{"compound": "WMo2Ge3Si3", "space_group": "Cm", "method": "MS-PBEl", "density of states within about 0.4 eV of the Fermi level [states/eV per atom]": 0.157}